CH9Cl2N5 (P2_1/c, monoclinic)
functional: r2SCAN+rVV10
me* (9° from c*): 3.0 mₑ
electron effective mass in a direction tilted 9 degrees from the a axis: 4.0 mₑ

Cl5LiRbY (C2/c, monoclinic)
functional: r2SCAN+rVV10
electron effective mass along a direction 3° from [001]: 0.74 mₑ
CB effective mass me* at 3° from the a* direction: 6.4 mₑ
me*[010]: 26 mₑ

AtF2Rb (R-3m, rhombohedral)
functional: r2SCAN
in-plane electron effective mass m*ab: 1.1 mₑ
electron effective mass along c: 0.59 mₑ

Li6STe2 (I4/mmm, tetragonal)
functional: r2SCAN
in-plane electron effective mass m*ab: 0.40 mₑ
electron effective mass along c: 0.39 mₑ

Mg14NiO16Sr (Pmmm, orthorhombic)
functional: r2SCAN+U
electron effective mass along a: 21 mₑ

BiInNi2Ti2 (I-42d, tetragonal)
functional: r2SCAN
in-plane electron effective mass m*ab: 0.94 mₑ
electron effective mass along c: 0.92 mₑ

C18H11BF2N2O2 (P21)
functional: r2SCAN+rVV10
conduction-band effective mass at 4° from [101]: 4.8 mₑ
me*[010]: 18 mₑ

YGaPo2 (R-3m)
functional: r2SCAN+rVV10
in-plane electron effective mass m*ab: 0.34 mₑ
electron effective mass along c: 1.2 mₑ

La2O10Ti3Zn (I-4m2, tetragonal)
functional: r2SCAN
in-plane electron effective mass m*ab: 0.44 mₑ

Ba2Cm(BO3)2Cl (P2_1/m, monoclinic)
functional: r2SCAN
conduction-band effective mass at 5° from [101]: 0.61 mₑ
me*[010]: 0.69 mₑ
conduction-band effective mass at 26° from [10−1]: 0.95 mₑ

CH3CsN2O (P2_12_12_1, orthorhombic)
functional: r2SCAN+rVV10
electron effective mass along c: 0.57 mₑ
electron effective mass along a: 0.97 mₑ
me*[010]: 1.1 mₑ

AgHg2BS4 (Pmn21)
functional: r2SCAN
electron effective mass along c: 0.13 mₑ
electron effective mass along a: 0.16 mₑ
me*[010]: 0.18 mₑ